{"formula": "Al3Sc(111)/Ti-terminated TiN(111) coincidence interface with an interstitial N atom", "case": "interfacial solute density of one atom per 0.87 nm², 1:4 surface cells in coincidence at 0°, TiN side strained by -3.4% and -3.4%", "xc": "DFT-r2SCAN", "remark": "not checked against measurements; an idealized interface, with no sites tried inside the TiN; the conductor would break within itself first", "interstitial-solute segregation energy to the TiN fracture surface from bulk Al3Sc (negative for favorable segregation) [eV]": -1.90}